Simulation summary

When a sheet of In3Ga3Se4Te2 in Cm (2 layers) is calculated with DFT-LDA, the conduction-band effective mass is 0.13 mₑ.
When MoPt2 in Immm is calculated with DFT-LDA, the mean density of states in a window of roughly ±0.2 eV centred on E_F is 0.628 states/eV per atom and the ⟨v_F⟩ is 5.227 10⁵ m/s.
We ran r2SCAN+rVV10 on Rb2CrF5 in P4/mmm and found that its calculated largest E_g near the Fermi energy is 2.799 eV and its calculated ε(lowest unoccupied) − ε(highest occupied) is 2.799 eV.
When the (010) surface of RbK4F5 in C2/m (7.6 Å film) is calculated with GGA-PBEsol, the E_surf is 0.39 J m-2.
We ran PBEsol+DMFT on Nb substituting for Ta in ZrTaSe2Te2 in P-3m1 (14.3% Nb) and found that its maximum PM-phase persistent d-shell moment is 0.214 Bohr magnetons and its max. d-shell μ_inst is 1.776 Bohr magnetons.
We ran optB86b-vdW on a 2D form of WMo2ReSe8 in Pm, #6 (2 layers) and found that its work function Φ is 3.99 eV.
We ran PBEsol+DMFT on Co2Pt2Ni3 in R-3m and found that its calculated bandgap energy is 0.00 eV.
We ran PET-OMat-S (machine-learned potential) on EuMg2Ge2 in Fmmm and found that its mean atomic volume is 22.9 A^3/atom.
We ran rVV10 on a neutral fluorine vacancy (site 2 of 6) in AuSb2F12 in P-1, #2 (30-atom cell) (remark: doubtful: a label or description may not fit the structure that was computed) and found that its mean density of states in a window of roughly ±0.4 eV centred on E_F is 0.209 states/eV per atom.
We ran PET-OMat-S (machine-learned potential) on GaAl4P2As3 in Imm2, #44 and found that its lowest zone-centre optic mode frequency (negative when imaginary) is 68.40 cm^-1.
When an antimony substitutional on tellurium in HfSnS2Te2 in Imma, #74 (1 in 8) is calculated with rev-vdW-DF2, the substitution energy is 1.12 eV.
We ran OFR2 on a silver substitutional on zinc in Ni6Zn2C in Fm-3m, #225 (1 in 8) (remark: doubtful) and found that its mean density of states in a window of roughly ±0.4 eV centred on E_F is 0.653 states/eV per atom.
We ran GGA-PBEsol on BiIn3S6 in P21/m and found that its B_0 is 31 GPa.
When FrNbF6 in R-3, #148 is calculated with HSE, the calculated lowest direct band-gap energy E_dir is 7.635 eV.
We ran GGA-PBEsol on Ga2Te2Se in Cc, #9 and found that its hole effective mass (harmonic mean over directions) is 0.338 mₑ and its energy of mixing ΔE_mix (reference states: Ga2Se3 and Ga2Te3, both in space group Cc) is 5.112 meV per atom.
We ran HSE on a neutral gold vacancy (site 7 of 7) in MnAu14Ge in Amm2, #38 (32-atom cell, from the pure elements) (remark: doubtful: it includes the strain energy of another functional's geometry) and found that its energy of formation is 0.50 eV.
We ran HSE on Y2SnTe4 (001) in C2/m, #12 (20.3 Å film) and found that its calculated bandgap energy is 1.00 eV.
We ran r²SCAN on a neutral interstitial hydrogen atom in CsNaC2 in Pbcm, #57 (32-atom cell) and found that its net spin magnetization integrated over the cell is 1 Bohr magnetons and its maximum local spin moment is 0.068 Bohr magnetons.
We ran r²SCAN on Y5Cu4Al (110) in P4/mmm, #123 (4.9 Å film) and found that its mean density of states in a window of roughly ±0.2 eV centred on E_F is 1.159 states/eV per atom.
When a nickel substitutional on cobalt in monoclinic Pb2CoTeO6 in C2/m, #12 (1 in 4) is calculated with r²SCAN, the substitution energy is 0.07 eV.
We ran r2SCAN+rVV10 on GeBiTe3 in P21/m and found that its mean atomic volume is 31.1 A^3/atom.
We ran HSE on TaMo (100) in P4/nmm, #129 (6.4 Å film) and found that its work function Φ is 3.86 eV.
We ran MS1 on a neutral Se vacancy (site 1 of 3) in Cd5ZnS3Se3 in R3 (24-atom cell, from the pure elements) (remark: doubtful: it includes the strain energy of another functional's geometry) and found that its energy of formation is 2.52 eV.
We ran GGA-PBEsol on a neutral iron vacancy (next to 8 Fe) in Fe5GaAl2 in I4/mmm, #139 (32-atom cell) and found that its mean density of states in a window of roughly ±0.4 eV centred on E_F is 0.919 states/eV per atom, its spin polarisation in the vicinity of the Fermi level is -33.63 %, its net spin magnetization integrated over the cell is 24.78 Bohr magnetons and its maximum local spin moment is 2.364 Bohr magnetons.